Calculated properties

## hexagonal TaN (tantalum nitride) (space group #189), point defect Rh<sub>N</sub>, element-rich limits at μ<sub>i</sub> = μ<sub>i</sub>(pure element) or where a vacancy formation energy reaches zero, other compounds neglected
RPBE on r²SCAN geometries results
remark: not checked against measurements; may not be converged with the cell's size
solution energy (Ta-rich, Rh from bulk Rh): 4.62 eV
solution energy (N-rich, Rh from bulk Rh): 6.59 eV

## amorphous SiOCN with 11% H and one added Ni atom, q = -1, E<sub>F</sub> = E<sub>g</sub>/2 above the VBM, average of the lowest-energy sites of all cells
HSE06 on r²SCAN geometries results
remark: not checked against measurements; the glass is a bond-switching model; this method may prefer other sites
solution energy (against a free Ni atom): -0.98 eV

## cubic Au (gold) (space group #225), point defect La<sub>Au</sub>
PBEsol on r²SCAN geometries results
remark: not checked against measurements
solution energy (against bulk La): -1.74 eV

## cubic RhAl (rhodium aluminide) (space group #221), point defect Nb<sub>Al</sub>
r2SCAN meta-GGA results
remark: not checked against measurements
solution energy (against bulk Nb and bulk Al): 2.23 eV

## NiSi2 (space group Fm-3m), interstitial Ta
PBEsol on r²SCAN geometries results
remark: not checked against measurements
solution energy (against bulk Ta): 0.37 eV

## hexagonal NbN (niobium nitride) (space group #187), point defect In<sub>i</sub>
optB86b-vdW on r²SCAN geometries results
remark: not checked against measurements; it pushes an atom of Nb off its site
solution energy (against bulk In): 13.93 eV

## cubic CoSi<sub>2</sub> (cobalt disilicide) (space group #225), point defect Re<sub>Si</sub>, element-rich limits at μ<sub>i</sub> = μ<sub>i</sub>(pure element) or where a vacancy formation energy reaches zero, other compounds neglected
RPBE on r²SCAN geometries results
remark: not checked against measurements
solution energy (Co-rich, Re from bulk Re): 0.12 eV
solution energy (Si-rich, Re from bulk Re): 0.74 eV

## hexagonal VN (vanadium nitride) (space group #187), point defect Y<sub>V</sub>, element-rich limits at μ<sub>i</sub> = μ<sub>i</sub>(pure element) or where a vacancy formation energy reaches zero, other compounds neglected
PBEsol on r²SCAN geometries results
remark: not checked against measurements; a structure wasn't relaxed in its final electronic state
solution energy (V-rich, Y from bulk Y): 3.87 eV
solution energy (N-rich, Y from bulk Y): 1.11 eV

## Rh atom dissolved interstitially in amorphous Ta<sub>2</sub>O<sub>5</sub>, q = +1, E<sub>F</sub> = E<sub>g</sub>/2 above the VBM, average of the lowest-energy sites of all cells
PBEsol on r²SCAN geometries results
remark: not checked against measurements; a learned potential made the glass
solution energy (against bulk Rh): 1.67 eV
solution energy (against a free Rh atom): -5.00 eV

## single Rh interstitial in borosilicate glass containing four B per 15 Si atoms, q = +2, E<sub>F</sub> = E<sub>g</sub>/2 above the VBM, average of the lowest-energy sites of all cells
r2SCAN meta-GGA results
remark: not checked against measurements; the glass is a bond-switching model
solution energy (against bulk Rh): 6.51 eV
solution energy (against a free Rh atom): 1.10 eV

## Mo3Si (space group Pm-3n), B trapped at a vacancy of Mo, B next to 2 Si and 6 Mo, including the vacancy's formation, B taken from B2H6 with release of H2, removed Mo referred to the pure element
r2SCAN meta-GGA results
remark: not checked against measurements
solution energy (without zero-point energy): 2.48 eV
solution energy (with zero-point energy): 2.11 eV

## cubic Mo (molybdenum) (space group #229), point defect I<sub>i</sub>, ground-state site, I neighbors: 9 Mo, host Mo off-lattice, I source: HI, by-product: H<sub>2</sub>
r²SCAN+rVV10 on rescaled r²SCAN geometries results
remark: not checked against measurements; the small cell strains the interstitial, raising its energy
solution energy (without zero-point energy): 10.99 eV
solution energy (with zero-point energy from r2SCAN): 11.02 eV